r²SCAN+rVV10 predicts that AsS2 in C2/m has a hole mass (along b) of 0.21 m_e, a hole mass (along a) of 0.24 m_e and a hole mass (normal to the ab plane) of 22 m_e.
r²SCAN+U+rVV10 predicts that Rb2NiI5 in I4mm has a volume of 41.2 Å³ per atom.
r2SCAN gives LiTi(CO3)(PO4) in P21 an electron mass (along b) of 3.5 m_e and an electron mass (along a) of 9.2 m_e.
r²SCAN+rVV10 gives Cs2KTaTe4 in I-42m an electron mass (in the ab plane) of 0.79 m_e and an electron mass (along c) of 1.1 m_e.